Simulation summary

* one Re atom on free-standing monolayer 1H-MoTe2 with two Te vacancies, one in each face and as close as they can be, where it lands: r2SCAN+rVV10 (remark: this method missed its lab check) distance from the sheet's mid-plane 1.25 Å
* one Nb atom on free-standing pristine monolayer 1T-PtS2, at the transition state for passing through: r2SCAN+rVV10 distance from the sheet's mid-plane 0.43 Å, Bader charge of Nb 1.87 e, Hirshfeld moment of Nb 0.02 μB, net spin moment 1 μB, shortest Nb-S distance 2.27 Å, shortest Nb-Pt distance 2.55 Å
* one Pb atom on free-standing monolayer 1H-MoSe2 with one Mo vacancy, at its deepest site: r2SCAN+rVV10 distance from the sheet's mid-plane 0.00 Å, Bader charge of Pb 0.93 e, Hirshfeld moment of Pb 0.01 μB, net spin moment 2 μB, shortest Pb-Se distance 2.77 Å
* one Cd adatom on free-standing monolayer h-BN with a four-atom hole (one N and its three neighbours) whose 6 rim atoms are replaced by O, at the first-order saddle point of the penetration path: r2SCAN+rVV10 distance from the sheet's mid-plane 0.03 Å, Bader charge of Cd 0.17 e, Hirshfeld moment of Cd 0.00 μB, net spin moment 0.0 μB, shortest Cd-O distance 2.62 Å, shortest Cd-B distance 2.98 Å
* one P atom on free-standing monolayer 1H-MoS2 with two S vacancies, one in each face and as close as they can be, at the transition state for passing through: r2SCAN+rVV10 (remark: bonds of the sheet break open) distance from the sheet's mid-plane 0.00 Å, Bader charge of P -0.57 e, magnetic moment in the PAW sphere of P 0.05 μB, shortest distance from the guest P to the sheet's Mo 2.20 Å, largest displacement of an atom of the sheet 0.61 Å, deformation energy of the sheet 3.47 eV
* single Cr atom on suspended 1H-MoS2 monolayer with a nearest opposite-face pair of S vacancies at 2% biaxial tension, at the first-order saddle point of the penetration path: r2SCAN+rVV10 (remark: the top is a crossing of two electronic states) distance from the sheet's mid-plane 0.26 Å, Bader charge of Cr 0.26 e, Hirshfeld moment of Cr 1.42 μB, net spin moment 0.0 μB, shortest Cr-Mo distance 2.09 Å, deformation energy of the sheet 2.31 eV
* one P atom on free-standing monolayer h-BN with a single B vacancy whose 3 rim atoms are replaced by O, at the maximum of the minimum-energy path through the sheet: r2SCAN+rVV10 (remark: bonds of the sheet break open) distance from the sheet's mid-plane 0.23 Å, Bader charge of P 0.63 e, magnetic moment in the PAW sphere of P 0.34 μB, shortest distance from the guest P to the sheet's O 1.69 Å, shortest distance from the guest P to the sheet's B 1.83 Å, largest displacement of an atom of the sheet 1.79 Å
* one Nb atom on free-standing pristine monolayer 1T-SnS2, at its deepest site: r2SCAN+rVV10 (remark: a lower state that displaces an atom of the sheet isn't counted) distance from the sheet's mid-plane 1.17 Å, Bader charge of Nb 1.52 e, Hirshfeld moment of Nb 0.57 μB, shortest Nb-Sn distance 2.70 Å
* one K atom on free-standing monolayer 1H-MoTe2 with one Mo vacancy, at the transition state for passing through: r2SCAN+rVV10 distance from the sheet's mid-plane 2.04 Å, Bader charge of K 0.74 e, Hirshfeld moment of K 0.03 μB, net spin moment 1 μB, shortest K-Te distance 2.91 Å, deformation energy of the sheet 2.52 eV
* one S atom on free-standing monolayer h-BN with a vacancy cluster of one N and its three nearest neighbours, at the maximum of the minimum-energy path through the sheet: r2SCAN+rVV10 (remark: bonds of the sheet break open; the top is no saddle, but the path's highest minimum) distance from the sheet's mid-plane 0.11 Å, Bader charge of S 1.38 e, magnetic moment in the PAW sphere of S 0.32 μB, shortest distance from the guest S to the sheet's N 1.62 Å, largest displacement of an atom of the sheet 0.52 Å, deformation energy of the sheet 1.01 eV
* one silicon atom on suspended defect-free graphene, at the landing position: r2SCAN+rVV10 distance from the sheet's mid-plane 2.23 Å, Bader charge of Si 0.34 e, magnetic moment in the PAW sphere of Si 0.44 μB, shortest distance from the guest Si to the sheet's C 2.25 Å, largest displacement of an atom of the sheet 0.21 Å, net spin moment 2 μB
* one calcium atom on an unsupported 1H-MoTe2 monolayer with a pair of tellurium vacancies stacked directly above one another in the two faces, at the first-order saddle point of the penetration path: r2SCAN+rVV10 distance from the sheet's mid-plane 2.09 Å, Bader charge of Ca 1.40 e, Hirshfeld moment of Ca 0.08 μB, net spin moment 2 μB, shortest Ca-Te distance 3.14 Å, shortest Ca-Mo distance 3.18 Å
* one Ne atom on free-standing pristine monolayer InSe, in its well within the opening: r2SCAN+rVV10 distance from the sheet's mid-plane 0.00 Å, Bader charge of Ne -0.10 e, shortest distance from the guest Ne to the sheet's In 2.83 Å, widening of the opening (mean in-plane move of the nearest atoms away from the guest) 0.15 Å, largest displacement of an atom of the sheet 0.15 Å, net spin moment 0.00 μB
* one Se atom on free-standing graphene with a divacancy whose 4 rim atoms are replaced by N, at the maximum of the minimum-energy path through the sheet: r2SCAN+rVV10 (remark: the top is no saddle, but the path's highest minimum) distance from the sheet's mid-plane 0.09 Å, Bader charge of Se 1.00 e, magnetic moment in the PAW sphere of Se 0.06 μB, shortest distance from the guest Se to the sheet's N 2.00 Å, largest displacement of an atom of the sheet 0.29 Å, deformation energy of the sheet 0.79 eV